Calculated properties

GGA-PBEsol predicts that Ta2NbWC4 in P4mm has a compression modulus of 349 GPa.
GGA-PBEsol gives the (10-10) surface plane of hexagonal Ba2Mg6Sn3 in P-62m, No. 189 (film thickness 15.1 Å) a work function φ of 3.14 eV.